DFT results

quartz (silica) (P3$_2$21, no. 154) (uniaxial strain ε = -3.6% along [0001]) was studied in BKS (force field), where its strain energy per atom equals 5.652 meV per atom and its axial stress under uniaxial loading (tensile positive) equals -3.981 GPa.
Within PET-OMat-S (machine-learned potential), Mg$_2$ScTa (Pmm2, no. 25) (+1.6% (001) biaxial strain) is found to have a strain energy per atom of 4.167 meV per atom and an average in-plane normal stress (+ tensile, − compressive) of 1.963 GPa.
AsBeK$_4$P (R3m, no. 160) (sheared by +3.38% between the [1$\bar{1}$00] and [0001] axes) was studied in PET-MAD-S 1.6 (machine-learned potential), where its strain energy per atom equals 0.565 meV per atom and its shear stress equals 0.162 GPa.
Within WC, a freestanding sheet of SSeW (under an in-plane biaxial strain of +3%) is found to have a strain energy per atom of 25.71 meV per atom and an average in-plane stress σ$_{2D}$ (+ tensile, − compressive) of 4.469 N/m.
wurtzite indium arsenide (+2% (0001) biaxial strain) was studied in r2SCAN+D3(BJ), where its strain energy per atom equals 8.808 meV per atom and its average in-plane normal stress (+ tensile, − compressive) equals 2.398 GPa.
wurtzite beryllium oxide (uniaxial strain ε = +0.8% along [0001]) was studied in Tersoff (force field), where its strain energy per atom equals 0.714 meV per atom and its axial stress under uniaxial loading (tensile positive) equals 3.845 GPa.
W3MoO12 (Pmm2) (+1.6% biaxial strain in the (001) plane, other dimensions held) was studied in PET-MAD-S 1.6 (machine-learned potential), where its strain energy per atom equals 9.923 meV per atom and its average in-plane normal stress (+ tensile, − compressive) equals 6.941 GPa.
Within r2SCAN meta-GGA, Cs₂PtCl₆ (Fm3̄m, no. 225) (under uniaxial strain of +1.5% in the [001] direction) is found to have a strain energy per atom of 0.312 meV per atom and an axial stress under uniaxial loading (tensile positive) of 0.219 GPa.